| compound | symmetry | functional | magnetization M [μB per atom] |
|---|---|---|---|
| cubic Hf-Mn compound HfMn | Pm-3m, cubic | AM05 | 0.35 |